formula  symmetry  method  remark  magnetic moment per atom [μB/atom]
TaGa2Ge2  P42/m  r2SCAN  -  0.00
Ni2ZrO5  P21/c  r2SCAN+U  the magnetic order is undecided  0.25
Mg2Fe2Se5  P-3m1  r2SCAN+rVV10  -  0.00
LaTi4Pd2  Cmmm  r2SCAN  -  0.00
Li24Ni9Ge2O25  P-31m  r2SCAN+U  the magnetic order is undecided  0.10
Ba2SrAl2N4  Pna21  r2SCAN  -  0.00
La6VN  P2/c  r2SCAN  -  0.00
Mg4Hf3VN8  R-3m  r2SCAN  the magnetic order is undecided  0.06
Ag11Mg11Fe3AlO3F39  P3  r2SCAN  the magnetic order is undecided  0.07
AgCuPdO2  P1  r2SCAN  -  0.00
Sc2Fe3Si3  P4/nmm  r2SCAN  -  0.00
V5Ru2Pt3  Cmmm  r2SCAN  -  0.00